Calculated properties

r2SCAN+rVV10 run on C6H5AlO6P2 [P21/c] finished: mean Bader basin volume (Al) = 3.4 Å³, mean Bader basin volume (H) = 5.1 Å³, mean Bader basin volume (C) = 11.5 Å³, mean Bader basin volume (P) = 3.3 Å³, mean Bader basin volume (O) = 16.3 Å³
r2SCAN run on MnPd5Cu6 [Immm] finished: mean Bader basin volume (Mn) = 11.2 Å³, mean Bader basin volume (Pd) = 15.9 Å³, mean Bader basin volume (Cu) = 11.5 Å³
r2SCAN+U run on KCuGaF6 [Pnma] finished: mean Bader basin volume (K) = 20.7 Å³, mean Bader basin volume (Cu) = 8.9 Å³, mean Bader basin volume (Ga) = 6.4 Å³, mean Bader basin volume (F) = 13.9 Å³
r2SCAN run on Sc2V4Zn3C3 [C2/c] finished: mean Bader basin volume (Sc) = 10.7 Å³, mean Bader basin volume (V) = 10.1 Å³, mean Bader basin volume (Zn) = 18.9 Å³, mean Bader basin volume (C) = 12.1 Å³
r2SCAN run on Ni6Pt [C2/m] finished: mean Bader basin volume (Ni) = 10.6 Å³, mean Bader basin volume (Pt) = 15.9 Å³
r2SCAN+rVV10 run on FeZr6Cl15 [Im-3m] finished: mean Bader basin volume (Fe) = 20.6 Å³, mean Bader basin volume (Zr) = 13.0 Å³, mean Bader basin volume (Cl) = 28.5 Å³
r2SCAN run on Sr2EuMoO6 [P21/c] finished: mean Bader basin volume (Sr) = 16.7 Å³, mean Bader basin volume (Eu) = 15.8 Å³, mean Bader basin volume (Mo) = 8.8 Å³, mean Bader basin volume (O) = 14.3 Å³
r2SCAN+rVV10 run on C13H12AlCl3N2 [P-1] finished: mean Bader basin volume (N) = 15.0 Å³, mean Bader basin volume (H) = 6.1 Å³, mean Bader basin volume (Al) = 4.3 Å³, mean Bader basin volume (C) = 11.0 Å³, mean Bader basin volume (Cl) = 34.7 Å³